1. La2YCuTe5 [Cmc21]: r²SCAN+rVV10 electric field gradient V_zz at Y -2.55 ×10²¹ V/m², electric field gradient asymmetry η at the yttrium nucleus 0.27, electric field gradient V_zz at Cu 2.72 ×10²¹ V/m², electric field gradient asymmetry η at the copper nucleus 0.00, absolute value of eQV_zz/h at the copper nucleus 14.4 MHz, highest-frequency Cu NQR line 7.22 MHz
2. Cs3MnO3 [P-1]: r²SCAN+U electric field gradient V_zz at Mn 4.53 ×10²¹ V/m², electric field gradient asymmetry η at the manganese nucleus 0.23, absolute value of eQV_zz/h at the manganese nucleus 36.1 MHz, highest-frequency Mn NQR line 10.7 MHz
3. EuGe3Pd [I4mm]: DFT (r2SCAN) electric field gradient V_zz at Eu 1.63 ×10²¹ V/m², electric field gradient asymmetry η at the europium nucleus 0.00, absolute value of eQV_zz/h at the europium nucleus 35.6 MHz, highest-frequency Eu NQR line 10.7 MHz, electric field gradient V_zz at Pd -2.47 ×10²¹ V/m², electric field gradient asymmetry η at the palladium nucleus 0.00
4. Co3Pd [P63/mmc]: DFT (r2SCAN) electric field gradient V_zz at Co 1.15 ×10²¹ V/m², electric field gradient asymmetry η at the cobalt nucleus 0.35, absolute value of eQV_zz/h at the cobalt nucleus 11.7 MHz, highest-frequency Co NQR line 2.47 MHz